Calculated properties

At the GGA-PBEsol level, the (100) surface of Zn2Ag2Sr (P4/nmm) (6.7 Å thick film) shows a computed bandgap energy of 0.0 eV.

According to GGA-PBEsol, LuYO3 (R3c) (remark: without LO-TO splitting) has an ω_max(Γ) of 597 cm-1.

According to r²SCAN, the neutral Sn_Au defect (12-fold site) in Sn2GaAu7Sb2 (I4/mmm) (periodic cell with 24 atoms) has a mean outward relaxation of the nearest neighbours around the defect of 0.045 Å and a displacement d_max of the most displaced host atom of 0.110 Å.

At the WC level, the (11-20) surface of Ga2RuCa (R-3m) (10.5 Å thick film) shows a density of electronic states g(E) within roughly 0.2 eV on either side of the Fermi level of 0.534 states/eV per atom.

According to r2SCAN+SOC, WZr2Hf2C5 (R3m) has a density of electronic states g(E) within roughly 0.4 eV on either side of the Fermi level of 0.206 states/eV per atom.

At the LDA level, fcc NpH2 (remark: not the ground state) shows a density of electronic states g(E) within roughly 0.4 eV on either side of the Fermi level of 1.692 states/eV per atom, a degree of spin polarisation around E_F of 77.94 %, a G_VRH of 12.84 GPa, a modulus of elasticity (Hill average) of 36.75 GPa, an elastic constant C11 of 94.85 GPa and an elastic constant C12 of 85.80 GPa.

According to r²SCAN, Y2SrBaF10 (C2/m) has an average electron effective mass of 0.64 m₀.

At the HSE12 level, Ga substituting for In in InNbO4 (P2/c) (1 in 4) shows a computed largest gap near E_F of 5.269 eV and a computed energy gap between occupied and unoccupied states of 5.269 eV.